First-principles data

At the r²SCAN+rVV10 level, the scandium telluride Sc2Te3 in C2/c shows an electron density of states mass of 0.52 m_e, an effective density of conduction states at 300 K of 9.3e+18 per cm³, a distance to the next conduction band of 0.84 eV, a hole mass of 0.25 m_e, a hole density of states mass of 0.26 m_e and an effective density of valence states at 300 K of 3.2e+18 per cm³.
According to r²SCAN+U, natrochalcite-type Co2H3Mo2NaO10 has an electron density of states mass of 5.5 m_e, an effective density of conduction states at 300 K of 3.2e+20 per cm³, a distance to the next conduction band of its spin of 0.00 eV, a hole mass of 6.3 m_e, a hole density of states mass of 5.9 m_e and an effective density of valence states at 300 K of 3.6e+20 per cm³.
At the r²SCAN+rVV10 level, C20H34N2NiO10 in P-1 shows an electron density of states mass of 13 m_e, an effective density of conduction states at 300 K of 1.2e+21 per cm³, a distance to the next conduction band of its spin of 0.59 eV, a distance to the conduction bottom of the other spin of 0.00 eV, a hole density of states mass of 10 m_e and an effective density of valence states at 300 K of 8e+20 per cm³.
According to DFT-r2SCAN, the lithium rhodium plutonium sulfide Li3Rh2PuS6 in C2/m has an electron density of states mass of 3.1 m_e, an effective density of conduction states at 300 K of 1.3e+20 per cm³, a distance to the next conduction band of its spin of 0.00 eV, a hole mass of 6.1 m_e, a hole density of states mass of 7.3 m_e and an effective density of valence states at 300 K of 4.9e+20 per cm³.